Computed values

crystal, symmetry, case, theory, result
InGa5P6, Pm, "neutral Ga vacancy defect (site 2 of 5), 24-atom cell, from the pure elements", SevenNet-0+D3(BJ) (machine-learned potential), formation energy 3.1 eV
L12 AuCu3, Pm-3m, "Sb-on-Au substitution, 1 in 8", DFT-r2SCAN, average DOS within approximately ±0.4 eV of the Fermi level 0.280 states/eV per atom